Simulation summary

crystal, symmetry, system, functional, remark, electron effective mass [electron masses], measured
PbSnSSe, Amm2, +1.6% uniaxial strain along [100], r2SCAN+rVV10, -, 0.22, -
Na3As-type Rb3Sb, -, -, r2SCAN meta-GGA, -, 0.15, -
Sn3Se5S, -, "two-dimensional crystal, isotropic in-plane strain of +1%", DFT-LDA, -, 0.32, -
trigonal ordered GaSe0.25S0.75, P3m1, -, PBEsol+D3, -, 0.52, -
monoclinic MgGeN2, P21/c, "(010) biaxial strain, ε = +2%", GGA-PBE, -, 0.22, -
cubic Na2MoO4, Fd-3m, [001] axis strained uniaxially by +1%, r2SCAN meta-GGA, doubtful, 4.87, -
tetragonal CaHfO2S, P4/mmm, -, WC, -, 0.44, -
cubic ZnO, F-43m, "(111) biaxial strain, ε = +1.5%", DFT-LDA, -, 0.12, "unstrained ZnO (phase not stated): electron mass 0.24 m_e (single crystal, bare mass, magnetic field perpendicular to c, cyclotron resonance)"
KLiHI, P4mm, +3% biaxial strain in the (100) plane, GGA-PBE, doubtful, 0.62, -
Ta3NbN4O4, Cm, -3% biaxial strain in the (100) plane, GGA-PBE, doubtful, 0.68, -
rhombohedral Sc2In2GaN5, R3m, [0001] axis strained uniaxially by +3%, r2SCAN meta-GGA, -, 0.39, -
InYO3, P3m1, -, revPBE, -, 0.30, -
monoclinic MgSnSi2O7, C2, -, DFT-LDA, -, 0.45, -
monoclinic GeSi2N4, Cc, -, GGA-PBE, -, 0.43, -
cubic Pb2MgMoO6, Fm-3m, -, GGA-PBE, -, 0.91, -
trigonal ScIn2YN4, P3m1, -, DFT-LDA, -, 0.16, -